Computed values

- MgGa2TeSe3 (space group P1, #1): r2SCAN and r2SCAN+rVV10 highest polar longitudinal frequency 307 cm-1
- Ti(AsO4)F (space group C2/c): DFT (r2SCAN) highest polar longitudinal frequency 990 cm-1
- CaZn2WN4 (space group Pmn21, #31): DFT (r2SCAN) highest polar longitudinal frequency 914 cm-1
- KCe(SO4)2·H2O (space group P21/c, #14): r2SCAN+U and HSE06 highest polar longitudinal frequency 3580 cm-1
- B2O3-I: DFT (r2SCAN) highest polar longitudinal frequency 1588 cm-1
- MgNH (space group P6/m, #175): DFT (r2SCAN) highest polar longitudinal frequency 3440 cm-1
- BaAlTaO5 (space group C2/c, #15): DFT (r2SCAN) highest polar longitudinal frequency 823 cm-1
- IrPTe (space group Pbca, #61): DFT (r2SCAN) highest polar longitudinal frequency 408 cm-1
- Zn(OH)F (space group Pnma, #62): DFT (r2SCAN) highest polar longitudinal frequency 3719 cm-1
- Na3BiO4 (space group P2/c, #13): DFT (r2SCAN) highest polar longitudinal frequency 592 cm-1
- Nd2AlO3N (space group I4mm, #107): DFT (r2SCAN) highest polar longitudinal frequency 751 cm-1
- MgSc2MoO6 (space group P1, #1): r2SCAN+U and HSE06 highest polar longitudinal frequency 758 cm-1
- K2PbO2 (space group P-1, #2): DFT (r2SCAN) highest polar longitudinal frequency 540 cm-1
- Ca3Se2S (space group P-3m1, #164): r2SCAN and r2SCAN+rVV10 highest polar longitudinal frequency 318 cm-1
- Rb2Se2O7 (space group C2/c, #15): DFT (r2SCAN) highest polar longitudinal frequency 986 cm-1
- U(PO4)Cl (space group Cmcm, #63): r2SCAN+U and HSE06 highest polar longitudinal frequency 1215 cm-1